GeIn2S2Te2 (I-4m2) by DFT (PBEsol) => density of states within about 0.2 eV of the Fermi level 0.310 states/eV per atom